DFT results

crystal	system	theory	remark	log10 of net reaction events per site per second at 250 °C, disregarding competing reactions	log10 of net reaction events per site per second at 400 °C, disregarding competing reactions	log10 of net reaction events per site per second at 550 °C, disregarding competing reactions
a-SiO2 (4.1 OH/nm²)	reaction WF6 → WF5* + F* at a full inhibitor layer of acetic acid (bound by AcOH + OH* → C2H3O2* + H2O; 3.4 per nm²), 1.45 nm² cell, gas at 10 Pa	transition-state theory on ωB97M-V//r2SCAN+rVV10	not checked against measurements; one patch of a glass that a learned potential made; other bonds change too; the product can fall back, so it assumes a further step that takes 1 s; the slab has a lower form; with estimated vibrations	-12.4	-12.8	-13.1